hexagonal MoSe6W2 [P-6m2], W self-interstitial by r²SCAN+rVV10 with HSE06 band edges => no. of unpaired electrons for defect charge +3 3, no. of unpaired electrons for defect charge +2 2, no. of unpaired electrons for defect charge +1 1, no. of unpaired electrons for defect charge 0 0.00
Ba2YTaO6 [Fm-3m], Ti on Ta's site by r²SCAN with HSE06 band edges (remark: The perfect crystal gains by a distortion that a defect or a carrier set off in another calculation, so it is probably unstable at 0 K, and these numbers are for the undistorted form) => no. of unpaired electrons for defect charge +1 0.00, no. of unpaired electrons for defect charge 0 1, no. of unpaired electrons for defect charge -1 0.00, no. of unpaired electrons for defect charge -2 1